Within GGA-PBEsol, A15 Cr3Ir is found to have a DOS within ~0.4 eV of EF of 1.355 states/eV per atom.

tetragonal Mn2FeGaN (space group P4/mmm) was studied in GGA-PBEsol, where its DOS within ~0.4 eV of EF equals 0.865 states/eV per atom, its spin polarisation in the vicinity of the Fermi level equals -18.66 % and its max. atomic spin moment ms equals 1.033 Bohr magnetons.